| formula | symmetry | theory | remark | Ba₃GeO₅–Ba₃SiO₅ mixing energy (I4/mcm endmembers as reference) [meV atom⁻¹] |
|---|---|---|---|---|
| Ba₆SiGeO₁₀ | I4̄2m, #121 | rigid-ion Morse (force field) | doubtful: the cell and its end members may not have kept one structure | 2.150 |